Simulation summary

Formula & Case & Theory & Remark & Result \\
\hline
O vacancy near the interface of SiO2 on both polar faces of 4H-SiC & 5.2 Å into the amorphous SiO2 from interface 1, the Si face, (0001), of 4H-SiC against SiO2, total charge 0, reaction: Si-Si + NH3 → Si-NH2 + H-Si & HISS & one path at one site in one model; an end point may not be fully relaxed; the path dips below its start; the reactants have a lower arrangement; not checked against measurements & forward energy barrier 0.69 eV; ΔE = E_final − E_initial -1.86 eV \\
SiO2 on Si0.75Ge0.25(001) strained to the silicon lattice & Si dangling bond (backed by two Si and one Ge, a centre of the Pb family) near the interface, 0.9 Å into the Si0.75Ge0.25 from interface 1, total charge +1, reaction: Si-H → H in one of that atom's back bonds & r2SCAN meta-GGA & one path at one site in one model; a carrier stays in the bands, so the reacting atoms have another charge; the same calculation in HSE06 missed its lab check & forward energy barrier 1.64 eV; reverse energy barrier 0.04 eV; ΔE = E_final − E_initial 1.59 eV \\